HSE06 gives the (V<sub>Si</sub> + Te<sub>Si</sub>) complex in diamond cubic Si (Fd-3m, #227) (remark: the host may rearrange around v_Si(-2)) a pairing energy (Te<sub>Si</sub><sup>•</sup> + V<sub>Si</sub>′′ -> (Te<sub>Si</sub>–V<sub>Si</sub>)′, positive if bound) of 2.81 eV and a pairing energy (Te<sub>Si</sub><sup>×</sup> + V<sub>Si</sub>′′ -> (Te<sub>Si</sub>–V<sub>Si</sub>)′′, positive if bound) of 2.77 eV.
HSE06 predicts that the (Cl<sub>O</sub> + Ca<sub>Al</sub>) complex in α-Al<sub>2</sub>O<sub>3</sub> (R-3c, #167) has a pairing energy (p-type limit, E<sub>F</sub> = E<sub>v</sub>, positive if bound) of 0.29 eV, a pairing energy (E<sub>F</sub> = E<sub>v</sub> + E<sub>g</sub>/2, positive if bound) of 1.02 eV and a pairing energy (neutral defects, positive if bound) of 8.14 eV.
HSE06 gives the (V<sub>Ga</sub> + Li<sub>Zn</sub>) complex in ZnGaInO<sub>4</sub> (P2/m, #10) (atomically ordered alloy) (remark: Li_Zn–v_Ga(0) can rearrange into a lower defect; Li_Zn–v_Ga can rearrange into a lower defect; the host may rearrange around v_Ga(0); v_Ga can rearrange into a lower defect) a pairing energy (Li<sub>Zn</sub><sup>×</sup> + V<sub>Ga</sub><sup>×</sup> -> (Li<sub>Zn</sub>–V<sub>Ga</sub>)<sup>×</sup>, positive if bound) of 1.53 eV.
PBE0 predicts that the (Si<sub>Ga</sub> + Mg<sub>Ga</sub>) complex in monoclinic Ga<sub>2</sub>O<sub>3</sub> has a pairing energy (Mg<sub>Ga</sub><sup>×</sup> + Si<sub>Ga</sub><sup>•</sup> -> (Mg<sub>Ga</sub>–Si<sub>Ga</sub>)<sup>•</sup>, positive if bound) of 0.19 eV and a pairing energy (Mg<sub>Ga</sub>′ + Si<sub>Ga</sub><sup>•</sup> -> (Mg<sub>Ga</sub>–Si<sub>Ga</sub>)<sup>×</sup>, positive if bound) of 0.50 eV.